First-principles data

GGA-PBEsol run on B2 NiMn (space group Pm-3m), Bi substituting for Ni, 12.5% Bi (remark: doubtful) finished: mean distance from the doped site to its 8 nearest neighbours = 2.684 Å, change in volume per atom = 4.608 %
r²SCAN run on cubic MgLaZnIn (space group F-43m, #216), Hg(Zn) center, 1 of 8 replaced (remark: doubtful: the k-mesh, or the interpolation on it, may be too coarse) finished: mean distance from the doped site to its 8 nearest neighbours = 3.216 Å, change in volume per atom = 1.009 %
GGA-PBEsol run on L21 MnFe2Si, Be(Fe) center, doped with 25% beryllium finished: mean distance from the doped site to its 8 nearest neighbours = 2.369 Å, change in volume per atom = -1.458 %
GGA-PBEsol run on triclinic Ag2Te2Se (space group P-1, #2), Mn(Ag) center (next to 3 Ag and 5 Te), 1 of 12 replaced finished: mean distance from the doped site to its 8 nearest neighbours = 3.065 Å, change in volume per atom = 4.476 %
GGA-PBEsol run on inverse Heusler Mn2CoGe (space group F-43m, #216), Mg(Mn) center (next to 4 Ge and 4 Mn), doped with 25% magnesium (remark: doubtful) finished: mean distance from the doped site to its 8 nearest neighbours = 2.575 Å, change in volume per atom = 8.481 %
HSE run on orthorhombic Sr2SnO4 (space group Cmce, #64), In(Sr) center, 1 of 8 replaced (remark: doubtful: a label or description may not fit the structure that was computed) finished: mean distance from the doped site to its 8 nearest neighbours = 2.781 Å
r²SCAN run on cubic MgAgCuIn (space group F-43m, #216), Au(In) center, 1 of 8 replaced finished: mean distance from the doped site to its 8 nearest neighbours = 2.790 Å
r²SCAN run on tetragonal SrHfO3 (space group I4/mcm, #140), Lu(Sr) center, 1 of 6 replaced (remark: doubtful: the cell's symmetry or starting geometry may have kept it from a lower structure) finished: mean distance from the doped site to its 8 nearest neighbours = 2.588 Å
r²SCAN run on cubic Hf3N4 (space group I-43d), Pt substituting for Hf, 1 in 12 finished: mean distance from the doped site to its 8 nearest neighbours = 2.349 Å, change in volume per atom = 3.738 %
r²SCAN run on tetragonal PbTiO3, Ir(Pb) center, 1 of 8 replaced (remark: doubtful: the result may have an error that comes from the set-up or the analysis) finished: mean distance from the doped site to its 8 nearest neighbours = 2.430 Å
r²SCAN run on trigonal IrGe4 (space group P3121, #152), Ca(Ir) center, 1 of 6 replaced finished: mean distance from the doped site to its 8 nearest neighbours = 3.176 Å, change in volume per atom = 5.015 %
HSE run on MgSiO3 post-perovskite (space group Cmcm), Re substituting for Mg, 16.7% Re (remark: doubtful: the result may have an error that comes from the set-up or the analysis) finished: mean distance from the doped site to its 8 nearest neighbours = 2.297 Å
r²SCAN run on orthorhombic Sr5BiAs2 (space group Fmmm, #69), Zn(As) center, 1 of 8 replaced (remark: doubtful: the result may have an error that comes from the set-up or the analysis) finished: mean distance from the doped site to its 8 nearest neighbours = 3.271 Å
r²SCAN run on fluorite-type CoSi2 (space group Fm-3m), Cr substituting for Co, 1 in 8 finished: mean distance from the doped site to its 8 nearest neighbours = 2.428 Å, change in volume per atom = 1.437 %
r²SCAN run on hexagonal CsPbCO3F (space group P-6m2, #187), Sn(Pb) center, 1 of 6 replaced (remark: doubtful: the cell's symmetry or starting geometry may have kept it from a lower structure) finished: mean distance from the doped site to its 8 nearest neighbours = 2.634 Å
r²SCAN run on L21 MnCo2Ge, As(Co) center, doped with 25% arsenic finished: mean distance from the doped site to its 8 nearest neighbours = 2.660 Å, change in volume per atom = 16.34 %
r²SCAN run on tetragonal Ba3SiO5 (space group I4/mcm, #140), Lu(Ba) center (8-fold site), 1 of 12 replaced (remark: doubtful: the result may have an error that comes from the set-up or the analysis) finished: mean distance from the doped site to its 8 nearest neighbours = 2.894 Å
r²SCAN run on Y2Co3AlGe4 (space group P-4m2), Ga substituting for Al, 1 in 4 finished: mean distance from the doped site to its 8 nearest neighbours = 2.714 Å
r²SCAN run on Ru6NiCu2Al5 (space group P4mm), Fe substituting for Ru (site 3 of 6), 16.7% Fe (remark: doubtful: the cells may be in different spin or electronic states, so their differences needn't come from the stated change) finished: mean distance from the doped site to its 8 nearest neighbours = 2.550 Å, change in volume per atom = -0.066 %
r²SCAN run on HgIn2PbCl4 (space group C2/m), Cd substituting for In, 1 in 6 (remark: doubtful: the result may have an error that comes from the set-up or the analysis) finished: mean distance from the doped site to its 8 nearest neighbours = 3.154 Å